{"formula": "Pt3Co", "sg": "C2/m", "case": "ε_biax = +3.6% in the (001) plane", "xc": "DFT-PBEsol", "lowest zone-center optical phonon frequency (negative if imaginary) [cm⁻¹]": 73.75}